DFT results

- Cs<sub>3</sub>BrI<sub>2</sub> (I4/mmm, No. 139): DFT (PBEsol) wavenumber of the lowest-lying optical phonon at the Brillouin zone centre (negative if imaginary) 16.00 cm⁻¹, orientationally averaged electronic relative permittivity ε<sub>r</sub>,∞ 2.800